First-principles data

| Crystal | Symmetry | Theory | Remark | Mixing energy relative to Ti5C2N3 and Ti5Si2N3 in the Immm structure [meV atom⁻¹] |
|---|---|---|---|---|
| Ti5SiCN3 | Imm2 | BEEF-vdW | doubtful: the cell and its end members may not have kept one structure | 168.9 |